Compound, Theory, Nearest-neighbour distance to Pt at the preferred adsorption site [Å], "Vertical adatom height in the most favourable adsorption site, referenced to the clean surface's outermost atom [Å]", q_Bader at the most stable adsorption site [e], Size of the adatom's Hirshfeld spin moment at its lowest-energy binding site [μ_B], E(hcp) − E(fcc) [eV]
a single Co adatom on Pt(111) under 3% of biaxial tension, GGA-PBEsol, 2.32, 1.42, 0.48, 2.10, 0.043